aluminium nitride, Si_{Al}-Ge_{Al} associate, charge +1, spin 1/2, about Cs symmetry, nucleus: Al with 4 N at 1.88 to 1.90 Å, 3.13 Å from the atom with the most spin, mean of 2 alike by r²SCAN on HSE06 geometries (remark: this charge is never the stable one) => quadrupole coupling constant CQ(²⁷Al) -2.84 MHz, net unpaired spin inside the atomic Voronoi polyhedron 0.002 electrons
a-Si3N4 with 4.3 NH2/nm² and 4.3 NH/nm², etch step (*N)Si(OH)3 + H2O(g) + H2O(g) → *NH + H2O(g) + Si(OH)4(g) (H2O breaking the last Si-N back bond, with a second H2O as the proton's relay; once the site has reacted with 2 H2O), scission of the 1.75 Å bond at the Si with starting bonds Si-O 1.62, 1.64, 1.64 Å and Si-N 1.75 Å, in-plane cell area 1.16 nm² by transition-state theory on HSE06-D3(BJ)//r²SCAN+rVV10 (remark: r2SCAN+rVV10 missed its lab check on barriers; a higher saddle may lie on the way; a lower path may exist; its edge-sharing tetrahedra may be unusually reactive; one patch of a glass that a learned potential made; one site of one small amorphous model; the surface is metastable, as it has a lower form) => decadic logarithm of the barrier-crossing rate constant in s⁻¹ from the adsorbed state at 25 °C -28.5, decadic logarithm of the barrier-crossing rate constant in s⁻¹ from the adsorbed state at 250 °C -11.6, decadic logarithm of the barrier-crossing rate constant in s⁻¹ from the adsorbed state at 600 °C -2.7
bare Ir(111), F atom (bonded to Ta; 4.4 Å above the adsorbate-free surface's top heavy atom) of intact adsorbed TaF5, coverage 0.98 per nm² by RPBE ΔSCF on r²SCAN+rVV10 geometries (remark: its lab check passed, but had no case like this; a charge-transfer final state, so the main line may lie higher) => F 1s BE (vs. EF, one-point calibration to experiment) 684.14 eV
aqueous conversion of [Sc(C10H12N2O8)(H2O)]⁻ (distorted pentagonal bipyramidal, singlet, ligand bound by 2 amine N and 4 carboxyl O) to [Sc(C10H12N2O8)(H2O)2]⁻ (dodecahedral, singlet, ligand bound by 2 amine N and 4 carboxyl O), balanced by liquid water; ligand, in any protonation state: ethylenediaminetetraacetate by PBE0-D3(BJ)/SMD//B3LYP-D4 with no outer waters (remark: not checked against measurements) => standard Gibbs free energy change at 25 °C 12.6 kJ/mol